[r2SCAN+rVV10] single Cl atom interacting with a perfect free-standing graphene monolayer (remark: r2SCAN+rVV10 missed the one such barrier measured; bonds of the sheet break open; the atom probably desorbs more easily than it passes): barrier to pass through the sheet from where it lands = 13.69 eV
[HSE06 on r2SCAN geometries] Bi atom dissolved interstitially in amorphous La2O3, EF = (E_VBM + E_CBM)/2 (remark: not checked against measurements; a learned potential made the glass; this method may prefer other sites): most stable charge state = 1 e
[LAK on r2SCAN geometries] a-InZnO (In:Zn = 2:1), In atom (bonded to 5 O; to 6 O without the defect; 3.80 Å from the defect) at interstitial H (charge -1; as a hydroxyl; nearest metals Zn at 2.5 Å, In at 2.6 Å, In at 2.6 Å, Zn at 2.7 Å and In at 2.9 Å) (remark: such values missed their lab check, which had only other elements; a learned potential made the glass; it may ionize in a larger cell; metals trap two of the electrons, and in HSE06 such forms are almost never as stable as charge +1; includes a lasting rearrangement of the glass): quadrupole coupling C_Q of ¹¹⁵In = 180 MHz
[r2SCAN+rVV10] amorphous SiO2 with a surface OH density of 4.1 nm⁻², band of the Si-O stretch of OH bonded to Si (mixed with the bend of OH bonded to Si; wag of SiH2 bonded to two O; the lower in wavenumber of 2 such; one mode per cell) at the reacting site after the step O-H* + O-SiH3* → (O)2SiH2* + H2 (earlier: SiH3(NiPr2) binds at O-H and loses NiPr2 as HNiPr2), cell covering 1.5 square nanometres (remark: one small patch, and a learned potential made the glass; the product may have lower forms): share of the named motion in the band = 26 %
[a collision-limit estimate on r2SCAN-D4//PBE0-D3(BJ)] gas-phase reaction In(CF3)Cl2 → In(CF3)Cl + Cl (remark: not checked against measurements): log10 of an upper bound on the high-pressure rate constant in s⁻¹ (200 °C) = -22.2, log10 of an upper bound on the high-pressure rate constant in s⁻¹ (300 °C) = -15.3, log10 of an upper bound on the high-pressure rate constant in s⁻¹ (400 °C) = -10.5
[PBEsol + SOC + Landauer transport] Cu at the Σ9 (221)[1-10] symmetric tilt grain boundary in fcc Ir, substituting for Ir, 1.13 solute atoms per nm² (remark: the same calculation in r2SCAN missed its lab check on pure metals' clean boundaries; may not be converged): specific resistance added to the clean boundary's = 0.011 fΩ m², specific resistance = 0.682 fΩ m², mean electron reflection probability = 56.1 %, Landauer conductance per area = 0.8220 ×10¹⁵ S/m²
[rev-vdW-DF2] the reaction Hf(NH3)F4* → HfF4* + NH3* on Hf/N-terminated HfN(100) (remark: this method missed its lab check): activation barrier from the adsorbed reactant = 1.07 eV
[r2SCAN+rVV10] the 180° domain wall on (100) in polar orthorhombic (Pca21) HfO2, with the tetragonal pattern kept and the polar layers shifted by half a cell (remark: not checked against measurements; the functionals may have ended in unlike forms of the wall): wall energy = 478.7 mJ/m²
[PBEsol on HSE06 geometries] alpha-alumina, C(Al)-Hf(Al) pair, charge +1, spin 1/2, about C3 symmetry, nucleus: Al with 6 O at 1.82 to 2.14 Å, 3.19 Å from the atom with the most spin, mean of 3 alike (remark: this charge is never the stable one): quadrupole coupling eQVzz/h of ²⁷Al = 5.05 MHz, net spin on the atom (in its Voronoi cell) = 0.007 electrons
[r2SCAN+rVV10 on rescaled r2SCAN geometries] vanadium aluminum carbide in P6_3/mmc, point defect N(i), in equilibrium with N2 at 1 bar, compound phases excluded (remark: not checked against measurements; beyond the dilute limit, so only a formal value): log10 of the solubility in N atoms per host atom (100 °C) = 7.0, log10 of the solubility in N atoms per host atom (400 °C) = 1.5, log10 of the solubility in N atoms per host atom (800 °C) = -0.9
[HSE06 on r2SCAN geometries] a-GaZnO (Ga:Zn = 5:1), Ga atom (bonded to 4 O; 3.87 Å from the defect) at an O vacancy (charge +2; the missing O was bonded to 3 Ga; nearest metals Ga at 2.2 Å, Ga at 2.4 Å, Ga at 2.5 Å, Ga at 2.5 Å and Ga at 2.8 Å) (remark: such values missed their lab check; a learned potential made the glass; includes a lasting rearrangement of the glass): quadrupole coupling C_Q of ⁷¹Ga = 20.4 MHz
[DFT (r2SCAN)] amorphous In-Ga oxide (In:Ga = 3:1), 19 non-hydroxyl O atoms (those within 4 Å of the defect) at an O vacancy holding two H (charge +2; as one H on metal and a hydroxyl; the missing O was bonded to 3 In and 1 Ga; nearest metals In at 2.1 Å, Ga at 2.2 Å, In at 2.2 Å, In at 2.5 Å and In at 3.4 Å) (remark: not checked against measurements; a learned potential made the glass; without the cell's charged background, about 0.2 eV higher per unit of positive charge): mean initial-state O 1s binding-energy shift (relative to the same atoms without the defect) = 0.25 eV
[PBEsol ΔSCF on r2SCAN geometries] TiN(001)–amorphous Al2O3–TiN(001) junction with O added at an areal density of 5.2 nm⁻², Ti atom (bonded to 5 N at 2.05 to 2.16 Å; 2.2 Å from the defect's centre; 4.3 Å into the electrode from the electrode's other outer plane) at an N vacancy (4.3 Å into the electrode from the electrode's outer plane) in a stack (remark: atoms' shifts narrowly missed their lab check; one small model of the interface; the stack has a lower, rebuilt form): core-level Ti 2p binding-energy shift (relative to the same atom without the defect) = -0.31 eV, initial-state part of the Ti 2p shift (relative to the same atom without the defect) = -0.33 eV, final-state (screening) part of the Ti 2p shift (relative to the same atom without the defect) = 0.02 eV
[ωB97M-V/C-PCM//B3LYP-D4] Si–H bond oxidation in SiH3-H by aqueous ClO⁻, 3 extra explicit H2O, [etchant] = 1 M, multistep oxidation pathway (remark: this method missed its lab check; no saddle was found, so a constrained structure stands in for it): Gibbs energy of the first transition state relative to the separated reactants (Si-O forms, 25 °C) = 62.8 kJ/mol
[r2SCAN ΔSCF on r2SCAN+rVV10 geometries] (0001) face of ruthenium with 25% of its hcp hollows filled by oxygen in a 2×2 superstructure, Cl atom (in Cl3Si; bonded to Si; Cl-Si 2.02 Å) of the adsorbed product of the step Si2Cl6 → SiCl3* + SiCl3* (SiCl3 = trichlorosilyl), coverage = 0.99/nm2 (remark: not checked against measurements; the product may have lower forms): core-level Cl 2p3/2 binding-energy shift (relative to Cl bonded to Si in gaseous Si2Cl6, after adding the adsorbate-free surface's work function) = -1.05 eV, initial-state part of the Cl 2p3/2 shift (relative to Cl bonded to Si in gaseous Si2Cl6, after adding the adsorbate-free surface's work function) = 0.41 eV, final-state (screening) part of the Cl 2p3/2 shift (relative to Cl bonded to Si in gaseous Si2Cl6, after adding the adsorbate-free surface's work function) = -1.46 eV
[PBEsol on HSE06 geometries] 4H-silicon carbide, N(C)-Ti(Si) pair, 4H polytype, charge 0, spin 1/2, on the hexagonal site of C and the quasi-cubic site of Si, about Cs symmetry, nucleus: Ti with 3 C at 2.01 to 2.13 Å and 1 N at 2.11 Å, part of the defect and with the most spin (remark: transition-metal guests' couplings missed their lab check; much of the isotropic part may be the PAW potential's error; the orbital term is left out, and may be large): isotropic ⁴⁷Ti hyperfine coupling a = 21.2 MHz
[harmonic transition-state theory on r2SCAN+rVV10//rev-vdW-DF2] Ru(CO)4(ads) → Ru(CO)3(ads) + CO(ads) on the Al-terminated (100) surface of RuAl at a CH3CH(CH2)CH3 precoverage of 1.9 nm⁻², 1.07 nm² of surface per periodic cell (remark: the same calculation in rev-vdW-DF2 missed its lab check on clean surfaces' barriers; an adsorbed state may be short-lived; it may split as it lands; may be too fast, as any rise to the separated fragments isn't counted): log10 of the forward rate constant in s⁻¹ (200 °C) = 13.0, log10 of the forward rate constant in s⁻¹ (300 °C) = 12.9, log10 of the forward rate constant in s⁻¹ (400 °C) = 12.9
[DFT (PBEsol)] molybdenum in Im-3m, Ga impurity on the (110) surface, (5 4 -1) vicinal without reconstruction, 11.5 Å wide terraces separated by steps running along [1-11], Ga–Ga spacing 8.1 Å parallel to the steps (remark: the same calculation in r2SCAN+rVV10 missed its lab check): binding energy to the step (from its best terrace site to its best step site, positive if it gathers at steps) = 0.21 eV, change in the step energy per length (on moving the Ga from the terrace to the step) = -26 meV/Å, log10 of the ratio of its best step site's occupancy to its best terrace site's (dilute Boltzmann estimate at 25 °C) = 3.5, log10 of the ratio of its best step site's occupancy to its best terrace site's (dilute Boltzmann estimate at 200 °C) = 2.2, log10 of the ratio of its best step site's occupancy to its best terrace site's (dilute Boltzmann estimate at 400 °C) = 1.6
[DFT (r2SCAN)] beta-Ga2O3 in C2/m, Be on Ga's site next to S on O's site, charge +1, at a 4-fold site of Ga and a 3-fold site of O, C1 symmetry, local vibrational mode: the only one (remark: its lab check passed, but had no case like this; may lie within the host's longitudinal optical band): harmonic wavenumber = 840 cm-1, harmonic wavenumber (¹⁸O in place of ¹⁶O at an O 1.60 Å from the defect's Be) = 833 cm-1
[DFT (r2SCAN)] a-GaZnO (Ga:Zn = 1:1), H atom (neighbours Zn at 1.66 Å (which has 4 O), Ga at 1.76 Å (4 O); nearest O at 2.41 and 2.41 Å) at interstitial H (charge -1; as H on metal; nearest metals Zn at 1.7 Å, Ga at 1.8 Å, Zn at 2.6 Å, Ga at 2.7 Å and Zn at 2.7 Å) (remark: such values missed their lab check, which had only other elements; a learned potential made the glass; usually not the lowest form at this charge; the sign means little, as η is near 1): quadrupole coupling C_Q of ²H = 0.044 MHz, field-gradient asymmetry η = 0.95
[HSE06 on r2SCAN geometries] amorphous In-Ga-Zn oxide (In:Ga:Zn = 2:3:1), In atom (with a share of the trapped electrons; neighbours O at 2.14, 2.15, 2.18 and 2.19 Å; nearest metal Ga at 2.68 Å; 1.75 Å from the defect) at an O vacancy (charge 0; the missing O was bonded to 1 In and 2 Ga; nearest metals Ga at 1.6 Å, In at 1.7 Å, Ga at 2.2 Å, Zn at 2.9 Å and In at 3.1 Å) (remark: such values missed their lab check, which had only other elements; a learned potential made the glass): quadrupole coupling C_Q of ¹¹⁵In = 227 MHz, field-gradient asymmetry η = 0.78
[DFT (PBEsol)] hafnium in P6_3/mmc, (10-10)[-12-10] shear loading, all other σij = 0 (remark: the same calculation in r2SCAN missed its lab check): ideal shear strength (first peak of the true stress) = 4.03 GPa
[DD-PBE0] Cl on O's site in amorphous In-Ga-Zn oxide (In:Ga:Zn = 1:3:2) (remark: a learned potential made the glass; not checked against measurements; a lower hop is often missed; one hop doesn't show how mobile it is): standard deviation over sites of the lowest single-hop barrier (charge +1, Cl moves to another place) = 0.72 eV
[RPBE on rescaled rev-vdW-DF2 geometries] subsurface S_i in Pt(111), 2.1 S atoms/nm², lowest-energy site 2.15–4.3 Å below the surface (remark: the same calculation in rev-vdW-DF2 missed its lab check on pure metals; in this small cell a structure with slid planes lies lower): absorption energy (S taken from gaseous H2S minus H2, negative if exothermic) = 2.55 eV, energy relative to S on the surface = 4.10 eV
[PBEsol on HSE06 geometries] baddeleyite (zirconia), F(O)-Ti(Zr) pair, charge -1, spin 1, on the O site with 3 Zr at a mean 2.09 Å, about C1 symmetry, nucleus: O with 2 Zr at 1.99 to 2.07 Å and 1 Ti at 2.14 Å, 2.14 Å from the atom with the most spin: isotropic ¹⁷O hyperfine coupling a = 3.80 MHz, axial ¹⁷O hyperfine coupling b (A∥ = a + 2b) = 0.54 MHz, quadrupole coupling eQVzz/h of ¹⁷O = -0.96 MHz, net spin on the atom (in its Voronoi cell) = 0.036 electrons
[DFT (r2SCAN)] amorphous indium gallium zinc oxide with an atomic ratio of In:Ga:Zn = 5:1:6, O atom (bonded to 1 In and 3 Zn at 1.90 to 2.38 Å), non-defective cell, melt-quench realization 7 (remark: such values missed their lab check; a learned potential made the glass): quadrupole coupling C_Q of ¹⁷O = -2.65 MHz, field-gradient asymmetry η = 0.26
[PBEsol on r2SCAN geometries] diniobium nitride in P-31m, point defect Pd(Nb), rich limits from the elemental reference phases or the onset of spontaneous vacancy formation, neglecting secondary compound phases (remark: not checked against measurements): solution energy (Nb-rich, Pd from bulk Pd) = 2.40 eV, solution energy (N-rich, Pd from bulk Pd) = 0.79 eV
[ωB97X-D3(BJ)] transition state for gas-phase ligand exchange between ReF6 and AlH(CH3)2 to give ReHF5 and Al(CH3)2F, doublet path, step 2 of 2: magnitude of the imaginary frequency = 72 cm-1, total Hirshfeld charge on the first reactant's atoms = -0.30 e, net spin population on the first reactant's atoms = 1.01
[harmonic transition-state theory on r2SCAN+rVV10//rev-vdW-DF2] the reaction Mo((CH3)3CNH2)((CH3)3CN)(NH)* → Mo((CH3)3CN)(NH)* + (CH3)3CNH2* on Mo/N-terminated β-Mo2N(001) (remark: the same calculation in rev-vdW-DF2 missed its lab check on barriers): log10 of the forward rate constant in s⁻¹ (200 °C) = 8.6, log10 of the forward rate constant in s⁻¹ (300 °C) = 9.6, log10 of the forward rate constant in s⁻¹ (400 °C) = 10.4
[TASK] O vacancy with added H near the interface of amorphous Al2O3 on SnO(001), SnO side of interface 1, d = 2.7 Å (remark: one site in one model; one charge is only metastable; includes a wider rearrangement of the stack; its depth differs with its charge; the same calculation in HSE06 missed its lab check): transition level above valence band of SnO (0/-1) = 0.50 eV
[TASK on r2SCAN+rVV10 geometries] shorted MFM stack of RuAl(110)/o-Hf0.5Zr0.5O2(001) (Pca21)/RuAl(110), 8 cation planes thick, ordered alloy, CsCl-type RuAl strained to fit the film, abrupt single-domain model, polarization counted from cubic fluorite, with 1/2 O added and 1/2 H added for each outermost cation at its top interface, at the top electrode (remark: the same calculation in r2SCAN+rVV10 missed its lab check; includes any change in the interface's bonding): change in the electron barrier on polarization switching (pointing away from the electrode minus toward it) = -0.18 eV
[rev-vdW-DF2] CH3C adsorbate on D0₂₃-type ZrAl3(110), Al termination: net Bader charge on the adsorbate = -1.79 e, work function change on adsorption (one adsorbate per 1.47 nm²) = -0.03 eV, highest harmonic wavenumber of the adsorbate = 2952 cm-1